Calculated properties

According to HSE06+rVV10 on r2SCAN+rVV10 geometries, one V atom on free-standing monolayer h-BN with a Stone-Wales defect (where it lands from above, in a periodic sheet of 72 atoms) (remark: the atom heals the defect) has an E_HOMO vs. vacuum level on the side with the atom of -4.97 eV and an ε_LUMO relative to E_vac on the atom's side of -2.38 eV. According to HSE06+rVV10 on r2SCAN+rVV10 geometries, single Pb atom on free-standing monolayer 1H-WS2 with one S of the top layer substituted by O (where it lands from above, in a periodic sheet of 81 atoms) has an E_HOMO vs. vacuum level on the side with the atom of -4.28 eV and an ε_LUMO relative to E_vac on the atom's side of -3.77 eV. According to r2SCAN+rVV10, one Re atom on free-standing monolayer 1T-HfSe2 with one Se vacancy in the upper face (where it lands from above, in a periodic sheet of 47 atoms) has an E_HOMO vs. vacuum level on the side with the atom of -5.59 eV and an ε_LUMO relative to E_vac on the atom's side of -4.91 eV. At the r2SCAN+rVV10 level, one Nb atom on suspended single-layer 1T-HfS2 with a closest-spaced pair of V_S, one per face (where it lands, in a periodic sheet of 46 atoms) (remark: the spin state depends on the k-mesh) shows an E_HOMO vs. vacuum level on the side with the atom of -4.78 eV and an ε_LUMO relative to E_vac on the atom's side of -4.63 eV.